Simulation summary

Sr4MgPd in C2/c was studied in r2SCAN, where its resistivity–mean free path product along the worst axis equals 32.2 ×10⁻¹⁶ Ω m².